Simulation summary

We ran r2SCAN+rVV10 with HSE06 band edges on BiI3 on GaGeTe (remark: this method failed a lab check: barrier for holes) and found that its valence band discontinuity ΔE$_v$ (positive if higher in GaGeTe) is 1.49 eV.

When In2Se3-oct/SnSb$_2$Te$_4$ bilayer is calculated with r2SCAN+rVV10 with HSE06 band edges (remark: unreliable, as it has next to no gap; this method failed a lab check: barrier for holes), the valence band discontinuity ΔE$_v$ (positive if higher in SnSb$_2$Te$_4$) is 1.69 eV.

When PtSe$_2$/Mo$_{0.75}$W$_{0.25}$Te$_2$ bilayer is calculated with r2SCAN+rVV10 with HSE06 band edges (remark: this method failed a lab check: barrier for holes), the valence band discontinuity ΔE$_v$ (positive if higher in Mo$_{0.75}$W$_{0.25}$Te$_2$) is 0.699 eV.

When LaOBr/PtSe$_2$ bilayer is calculated with r2SCAN+rVV10 with HSE06 band edges (remark: this method failed a lab check: barrier for holes), the valence band discontinuity ΔE$_v$ (positive if higher in PtSe$_2$) is 2.08 eV.

We ran r2SCAN+rVV10 with HSE06 band edges on PtSe$_2$/CdPSe$_3$ bilayer (remark: this method failed a lab check: barrier for holes) and found that its valence band discontinuity ΔE$_v$ (positive if higher in CdPSe$_3$) is -0.425 eV.

We ran r2SCAN+rVV10 with HSE06 band edges on HfSe$_2$/ZrSeS bilayer (remark: this method failed a lab check: barrier for holes) and found that its valence band discontinuity ΔE$_v$ (positive if higher in ZrSeS) is -0.357 eV.

We ran r2SCAN+rVV10 with HSE06 band edges on PtSe$_2$/WSi$_2$N$_4$ bilayer (remark: this method failed a lab check: barrier for holes) and found that its valence band discontinuity ΔE$_v$ (positive if higher in WSi$_2$N$_4$) is 0.126 eV.

We ran r2SCAN+rVV10 with HSE06 band edges on MgI2 on CdPSe3 (remark: this method failed a lab check: barrier for holes) and found that its valence band discontinuity ΔE$_v$ (positive if higher in CdPSe$_3$) is 0.534 eV.

We ran r2SCAN+rVV10 with HSE06 band edges on BN/MoSi$_2$N$_4$ bilayer (remark: this method failed a lab check: barrier for holes) and found that its valence band discontinuity ΔE$_v$ (positive if higher in MoSi$_2$N$_4$) is 0.730 eV.

We ran r2SCAN+rVV10 with HSE06 band edges on Ca(OH)$_2$/PtSSe bilayer (remark: this method failed a lab check: barrier for holes) and found that its valence band discontinuity ΔE$_v$ (positive if higher in PtSSe) is 0.196 eV.

When YOI/BiITe bilayer is calculated with r2SCAN+rVV10 with HSE06 band edges (remark: this method failed a lab check: barrier for holes), the valence band discontinuity ΔE$_v$ (positive if higher in BiITe) is 1.10 eV.

We ran r2SCAN+rVV10 with HSE06 band edges on PtSe2 on HfS2 (remark: this method failed a lab check: barrier for holes) and found that its valence band discontinuity ΔE$_v$ (positive if higher in HfS$_2$) is -0.984 eV.

We ran r2SCAN+rVV10 with HSE06 band edges on WSeS/WTeS bilayer (remark: this method failed a lab check: barrier for holes) and found that its valence band discontinuity ΔE$_v$ (positive if higher in WTeS) is -0.123 eV.

We ran r2SCAN+rVV10 with HSE06 band edges on PtS$_2$/PdSe$_2$ bilayer (remark: this method failed a lab check: barrier for holes) and found that its valence band discontinuity ΔE$_v$ (positive if higher in PdSe$_2$) is 0.819 eV.

We ran r2SCAN+rVV10 with HSE06 band edges on LaOBr/MoSTe bilayer (remark: this method failed a lab check: barrier for holes) and found that its valence band discontinuity ΔE$_v$ (positive if higher in MoSTe) is 3.20 eV.

We ran r2SCAN+rVV10 with HSE06 band edges on Mo$_{0.25}$W$_{0.75}$S$_2$/PtSTe bilayer (remark: this method failed a lab check: barrier for holes) and found that its valence band discontinuity ΔE$_v$ (positive if higher in PtSTe) is 0.924 eV.